{"formula": "Cl on O's site in amorphous In-Ga-Zn oxide (In:Ga:Zn = 5:1:6)", "case": "at an O site originally bonded to Zn at 1.91 Å, Zn at 1.93 Å, Zn at 1.94 Å, Zn at 1.98 Å, Fermi level at the conduction band minimum, against ½Cl2 and ½O2", "xc": "HSE06", "remark": "a learned potential made the glass; not checked against measurements; one site in one model", "formation energy (charge +1) [eV]": 1.78}
{"formula": "the gas-phase ion-pair formation e⁻ + AlH2(tBu) → AlH(tBu)⁺ + H⁻ + e⁻", "xc": "CCSD(T)//ωB97X-D3(BJ)", "remark": "not checked against measurements", "thermochemical threshold energy at 0 K [eV]": 9.25}
{"formula": "zinc-blende GaAs", "sg": "F-43m", "case": "interstitial Ir, net spin 2 μB at charge +1 and 1 μB at charge 0, in a metastable form at charge +1", "xc": "r²SCAN + one-dimensional multiphonon theory with HSE06 coupling", "remark": "the spin is unsure; from an extrapolated curve; such values missed their lab check badly, and real capture can be far faster", "direct multiphonon capture cross-section at 300 K (hole capture at charge 0) [cm²]": 7e-15}
{"formula": "gaseous Cr(PF3)", "case": "name: (trifluorophosphine)chromium", "xc": "PBE0-D3(BJ)//ωB97X-D3(BJ)", "remark": "the quintet is spin-contaminated, so the true gap may differ much", "electronic energy of the quintet relative to the septet [eV]": 0.73}
{"formula": "GeClBr⁻ + Br dissociation channel of electron attachment to an isolated GeClBr₂ molecule", "xc": "r²SCAN-D4//ωB97X-D3(BJ)", "remark": "not checked against measurements", "thermochemical threshold energy at 0 K [eV]": 0.05}
{"formula": "gaseous HfMeF3⁻", "case": "doublet, anion of: trifluoro(methyl)hafnium", "xc": "ωB97X-D3(BJ)", "Hirshfeld charge on the Hf atom [e]": 0.41, "Hirshfeld charge on the methyl ligand [e]": -0.34, "least positive Hirshfeld charge on one F atom [e]": -0.36, "most positive Hirshfeld charge on one F atom [e]": -0.35, "Hirshfeld spin population on the Hf atom": 0.88, "Hirshfeld spin population on the methyl ligand": 0.05}
{"formula": "surface-bound SiFN(CH₃)₂ on silicon-terminated NbSi₂(101̄2)", "xc": "rev-vdW-DF2", "shortest bond from adsorbate N to surface Si [Å]": 1.95, "shortest bond from adsorbate Si to surface Si [Å]": 2.50, "shortest bond from adsorbate Si to surface Nb [Å]": 2.61, "longest C-N bond length within the adsorbate [Å]": 1.49, "N-Si bond length within the adsorbate [Å]": 1.92, "Si-F bond length within the adsorbate [Å]": 1.64}
{"formula": "surface reaction NH₂(a) → NH(a) + H(a) on Ir(211) at a pre-existing NH coverage of 9.1 nm⁻²", "case": "lateral cell area: 1.09 nm²", "xc": "r²SCAN+rVV10//rev-vdW-DF2", "remark": "not checked against measurements; the layer rearranges into a higher form than its reference, and a lower one may exist", "reaction energy (each species adsorbed separately) [eV]": 0.62}
{"formula": "2×1-reconstructed silicon (001) surface passivated with hydrogen", "case": "reaction SnCl2(g) + H* → SnHCl2* (insertion in a surface bond) at a surface Ge atom next to Ge, lateral cell size 2.36 nm²", "xc": "HSE06-D3(BJ)//r²SCAN+rVV10", "remark": "not checked against measurements", "adsorption energy before reaction (negative if bound) [eV]": -0.82, "reaction energy (from the separated reactants to the product) [eV]": -0.84}
{"formula": "bare Cu(111)", "case": "MoO2Cl2 adsorbed on a full inhibitor layer of butylphosphonic acid (bound by BuPO3H2 → PC4H10O3* + ½ H2; 5.4 per nm²), less one molecule per cell,, 1.48 nm² cell", "xc": "optB88-vdW//r²SCAN+rVV10", "remark": "not checked against measurements; the reference layer relaxed to a lower form", "molecular adsorption energy (negative if bound) [eV]": -0.53}
{"formula": "Ge-doped polar orthorhombic Hf₀.₅Zr₀.₅O₂ (Pca2₁) with Ge on 6.25% of cation sites", "case": "coherently strained (111) film, -1% biaxial, disorder represented by one Hf₁₅Zr₁₅Ge₂O₆₄ quasirandom cell, single ferroelectric domain, 1-axis long, 3-axis parallel to the fluorite-referenced polarization", "xc": "GGA-PBEsol", "remark": "not checked against measurements", "elastic constant C44 [GPa]": 81, "elastic constant C55 [GPa]": 72, "elastic constant C66 [GPa]": 113}
{"formula": "gaseous In(NEtMe)3⁺", "case": "doublet, cation of: tris(ethylmethylamido)indium", "xc": "ωB97X-D3(BJ)", "shortest In-N distance (center to ligand) [Å]": 1.973, "longest In-N distance (center to ligand) [Å]": 2.251, "smallest N-In-N angle [degrees]": 97, "largest N-In-N angle [degrees]": 159}
{"formula": "Al", "sg": "Fm3̄m, No. 225", "case": "W_Al + N_i defect complex, separated by 4.29 Å, 1 host atom adjacent to both, 4 Al around N, 108-site supercell", "xc": "r²SCAN", "remark": "not checked against measurements; the interaction reaches far, so further shells and periodic images may matter; may not be converged with the k-mesh", "binding energy (positive if they attract) [eV]": 0.114}
{"formula": "bulk HfF4", "sg": "C2/c", "case": "etch reaction HfF4(s) + HI(g) → HfF3I(g) + HF(g)", "xc": "rev-vdW-DF2//r²SCAN+rVV10", "remark": "only r2SCAN+rVV10 has a lab check's verdict", "overall reaction energy per atom removed [eV]": 2.34}
{"formula": "C", "sg": "Fd-3m", "case": "N on C's site, charge +1", "xc": "r²SCAN", "displacement of N from the lattice site [Å]": 0.00}
{"formula": "the reaction Al(C2H5)2* + CuI* → Al(C2H5)2I* + Cu* on Al-terminated θ-CuAl2(001)", "xc": "harmonic transition-state theory on optB88-vdW//rev-vdW-DF2", "remark": "the same calculation in rev-vdW-DF2 missed its lab check on barriers", "log10 of the forward rate constant in s⁻¹ (200 °C, per site at unit coverages)": 5.8, "log10 of the forward rate constant in s⁻¹ (300 °C, per site at unit coverages)": 6.9, "log10 of the forward rate constant in s⁻¹ (400 °C, per site at unit coverages)": 7.6}
{"formula": "clean Mo(110)", "case": "reaction Ta(NtBu)(NMe2)3 → Ta(NMe2)3* + NtBu* (Ta(NtBu)(NMe2)3 = (tert-butylimido)tris(dimethylamido)tantalum), 10 Pa gas pressure, 1.12 nm² cell", "xc": "transition-state theory on optB88-vdW//r²SCAN+rVV10", "remark": "r2SCAN+rVV10 missed its lab check on sticking probabilities; crowded by its periodic images; with estimated vibrations", "log10 of the rate constant of the reaction from the adsorbed state in s⁻¹ (250 °C)": 5.9}
{"formula": "single manganese adatom on suspended monolayer PtSe₂ (1T polytype) without defects", "case": "where the adatom comes to rest", "xc": "r²SCAN+rVV10", "Bader charge of Mn [e]": 1.03, "Hirshfeld moment of Mn [μB]": 4.41, "net spin moment [μB]": 5, "shortest Mn-Se distance [Å]": 2.40, "shortest Mn-Pt distance [Å]": 2.49}
{"formula": "F in place of one Ti atom 0.8 Å below the Si/Ti-terminated TiSi(210) surface", "case": "axes b < c < a, F relaxes off the site", "xc": "r²SCAN+rVV10 on rescaled rev-vdW-DF2 geometries", "remark": "the same calculation in rev-vdW-DF2 missed its lab check on pure metals; metastable, as the impurity lies lower away from the site", "substitution energy (F taken from gaseous HF minus ½ H2, Ti returned to solid Ti) [eV]": 2.36, "segregation energy (from the like site 5.1 Å deep, negative if this site is favored) [eV]": -1.77}
{"formula": "α-cristobalite SiO₂(101) surface with 2.4 OSi(CH3)3 and 2.4 OH groups per nm²", "case": "surface O atom (bonded to H and Si, and to Hf of the adsorbate; 3.4 Å below the adsorbate-free surface's top heavy atom) beside intact adsorbed HfCl4, adsorbed at a surface density of 0.61 × 10¹⁴ per cm²", "xc": "HSE06 ΔSCF on r²SCAN+rVV10 geometries", "remark": "its lab check passed, but had no case like this; one of several forms of this termination", "core-level O 1s binding energy (from the vacuum level of the adsorbate-free surface, calibrated to one measured line) [eV]": 538.90, "core-level O 1s binding-energy shift (relative to the substrate's own line) [eV]": 1.67}
{"formula": "transition state of the gas-phase ligand exchange Mo((CH3)3CN)2(N(CH3)2)2 + Si2H6 → MoH((CH3)3CN)2(N(CH3)2) + CH3N(CH3)SiH2SiH3", "case": "reaction path with 2S+1 = 1", "xc": "ωB97X-D3(BJ)", "magnitude of the imaginary frequency [cm-1]": 57, "Mo-Si distance (additional bond between the two reactants) [Å]": 2.85, "Mo-Si Mayer bond order (additional bond between the two reactants)": 0.22, "total Hirshfeld charge on the first reactant's atoms [e]": 0.24}
{"formula": "gas-phase ion-pair formation e⁻ + AlBr3(SMe2) → AlBr2(SMe2)⁺ + Br⁻ + e⁻", "xc": "PBE0-D3(BJ)//ωB97X-D3(BJ)", "remark": "not checked against measurements", "thermochemical threshold energy at 0 K [eV]": 7.16}
{"formula": "Si at the coincidence interface of Ru(0001) with Al-terminated α-Al2O3(0001)", "case": "one solute atom per 0.76 nm², with Al₂O₃ strained -1.6% and -1.6% to fit a 3:1 surface-cell match at 30° rotation", "xc": "GGA-PBEsol", "remark": "not checked against measurements; an idealized interface, with no sites tried inside the Al2O3; the cell's two interfaces act on each other across the thin layer", "segregation energy from a substitutional site in bulk Ru (negative if bound) (most stable site) [eV]": -0.63}
{"formula": "AlN with dual cation substitution by Ca (25%) and Zr (25%) in the layered-hexagonal (h-BN-type) phase, layers held planar", "case": "fully relaxed, single Al₂₄Ca₁₂Zr₁₂N₄₈ SQS", "xc": "r²SCAN+rVV10", "remark": "not checked against measurements", "lattice constant a [Å]": 3.582, "lattice constant c [Å]": 4.521}